Q: What does DFT-r2SCAN give for an O atom (bonded to 3 Ga; to 4 Ga without the defect; 2.21 Å from the defect) at an O vacancy (charge +2; the missing O was bonded to 3 Ga and 1 Zn; nearest metals Ga at 2.1 Å, Zn at 2.3 Å, Ga at 2.4 Å, Ga at 2.4 Å and Ga at 3.1 Å) in a-InGaZnO₄ at a low density of 5.53 g/cm³ (remark: such values missed their lab check; a learned potential made the glass)?
A: The ¹⁷O quadrupole coupling constant (C_Q) is 5.09 MHz and the ηQ is 0.17.